DFT results

1. orthorhombic Sc4B3C [Cmcm]: r2SCAN V/N 13.4 Å³/atom
2. tetragonal CsInSe2 [I-4m2]: r²SCAN+rVV10 V/N 32.4 Å³/atom
3. orthorhombic Ga6Ge2SiS3 [Pna2_1]: r2SCAN V/N 21.9 Å³/atom
4. Cd2ZnTeO6 [P21/c]: r²SCAN+rVV10 V/N 11.5 Å³/atom